## AlMo₂Zr₃N₆ (P3m1), uniaxially strained by +1.5% along [0001]
r2SCAN+SOC results
N(E) within ~0.4 eV of EF: 0.334 states/eV per atom

## ZrSnO₃ (Pm3̄m), Pmmm initial structure
DFT (PBEsol) results
volume: 14.1 Å³ per atom

## LuAsSe₂Te₂ (P6̄m2)
PBE+D3(BJ) results
theoretical band gap Eg: 0.00 eV

## TiWO₄ (Cmmm), uniaxially strained by +1.6% along [010]
DFT (PBEsol) results
longest center-to-vertex distance in the W coordination polyhedron: 2.027 angstrom
average transverse strain: -0.282 %

## wurtzite BP (P63mc)
BLYP results
theoretical band gap Eg: 1.55 eV
experiment: BP (F-43m): band gap = 2.1 eV

## Pd (Fm-3m)
DFT (PBE) results
bulk elastic modulus: 170 GPa
experiment: bulk modulus = 180.8 GPa (fcc)

## YLuAl2O6 (P-3m1), -0.8% biaxial strain in the (0001) plane
MACE-MPA-0+D3(BJ) (machine-learned potential) results
E(ε) − E(0): 0.998 meV atom⁻¹
average in-plane stress (σxx + σyy)/2 (tensile > 0): -1.758 GPa

## Zr₂Hf₂CN₃ (R3̄m), (0001) plane strained biaxially by +3%
DFT (PBE) results
volume: 12.6 Å³ per atom